Simulation summary

With r2SCAN+rVV10, we obtain for monoclinic Cu₃Ga₃Te₄Se₂ (C2) an E_form of -0.38 eV per atom.